Computed values

When an I atom (bonded to Hf) of intact adsorbed HfI4 on clean α-Al₂O₃(0001) (coverage 0.73 × 10¹⁴ cm⁻²) is calculated with PBEsol ΔSCF on r2SCAN+rVV10 geometries (remark: not checked against measurements; at best metastable, as a reacted form is lower), the core-level I 3d5/2 binding-energy shift (relative to I bonded to Hf in gaseous HfI4) is -2.37 eV.